DFT results

reaction CH3OH* → CH3* + OH* on Mo(110) precovered with 1.1 PhMe per nm², lateral cell area: 1.75 nm²
functional: optB88-vdW//rev-vdW-DF2
remark: the same calculation in rev-vdW-DF2 missed its lab check on clean surfaces' barriers; the clean surface's cell may differ in width
energy of the transition state less that on the clean surface, both relative to the gas: -0.05 eV

Ru(acac)2(CO)$_{2}$* → Ru(CH$_{3}$C(O)CHC(CH$_{2}$)O)(acac)(CO)$_{2}$* + H* (acac = acetylacetonate) on Ru(10-15) with a preadsorbed CO layer of 5.9 per nm², 1.69 nm² cell, acac: acetylacetonate
functional: r2SCAN+rVV10//rev-vdW-DF2
remark: the same calculation in rev-vdW-DF2 missed its lab check on clean surfaces' barriers; it binds differently on the clean surface
energy of the transition state less that on the clean surface, both relative to the gas: 0.84 eV

surface step Ir(acac)3* → Ir(acac)2* + acac* on a slab of Ir(111) carrying 3.7 preadsorbed CO per nm², 1.61 nm² cell, acac: acetylacetonate
functional: rev-vdW-DF2
remark: this method missed its lab check on clean surfaces' barriers; the clean surface was searched harder than the layer; DFT didn't follow the whole path; the clean surface's value is doubtful
energy of the transition state less that on the clean surface, both relative to the gas: 0.49 eV

RhF$_{6}$* → RhF$_{5}$* + F* on Rh(111) precovered with 6.0 NH/nm², lateral cell area: 1.01 nm²
functional: RPBE//rev-vdW-DF2
remark: the layer rearranges into a higher form than its reference, and a lower one may exist; it binds differently on the clean surface
energy of the transition state less that on the clean surface, both relative to the gas: -0.24 eV